{"compound": "ScIn3AlN5", "space_group": "Imm2", "system": "(001) in-plane biaxial strain of +1%", "method": "hybrid DFT (HSE06)", "longest N bond length in the first coordination shell [Å]": 2.159, "relative change in the (001) interplanar spacing [%]": -1.464}
{"compound": "Mg2MnN3", "space_group": "P-1", "system": "-2% uniaxial strain parallel to [001]", "method": "DFT-PBEsol", "longest N bond length in the first coordination shell [Å]": 1.812, "mean ε_trans [%]": 1.421}
{"compound": "C4H4N2O3", "space_group": "P-1", "system": "at 6 GPa", "method": "HSE06+D3", "longest N bond length in the first coordination shell [Å]": 1.039, "volume strain ε_V [%]": -16.22}
{"compound": "GaAl6NAs6", "space_group": "Cm", "system": "-1.2% uniaxial strain parallel to [100]", "method": "DFT (r2SCAN)", "longest N bond length in the first coordination shell [Å]": 2.169, "mean ε_trans [%]": 0.379}